When the (3 3 1) face of ordered Hf0.5Zr0.5Tc [Fm-3m, #225] is calculated with r2SCAN+rVV10, the surface formation energy is 2.9 J m⁻². We ran r2SCAN+rVV10 on the (2 0 1) face of matteuccite (NaHSO4·H2O) and found that its surface formation energy is 0.4 J m⁻².